DFT results

We ran r2SCAN on the carbon interstitial complexed with a vacant aluminum site (Cᵢ–Va_Al) in orthorhombic HfAl [Cmcm, #63] (in a hole beside the vacant site) (remark: not checked against measurements) and found that its formation energy relative to that of off-center C on Al's site is -0.42 eV.